Simulation summary

According to OFR2, Y2MoNbSi2 [#115] (remark: doubtful) has a formation energy of -0.7 eV per atom.

At the r²SCAN level, Ta2NbCN2 [#6] shows an atomic volume of 12 Å3/atom.

According to PET-OMat-S (machine-learned potential), hcp elemental iron [#194] (under +2.25% shear between [0001] and [1-100]) (remark: without LO-TO splitting) has an ω_max(Γ) of 301 1/cm.

At the r²SCAN level, Au4Ag2ZnCd [#139] shows a mean density of states in a window of roughly ±0.2 eV centred on EF of 0.271 states/eV per atom.

According to GGA-PBEsol, BeAg2I2Br2 [#42] has a mean electronic dielectric constant ε∞ of 4.396 and a static refractive index n(0) averaged over directions of 2.097.

According to r²SCAN, Rb2I2BrCl [#8] has a calculated bandgap energy of 2.3 eV.

At the HSE level, SnSi2Ge3 [#44] shows a calculated bandgap energy of 0.8 eV.

At the GGA-PBEsol level, BaFBr [P-6m2] (remark: without LO-TO splitting) shows an ω_max(Γ) of 269 1/cm.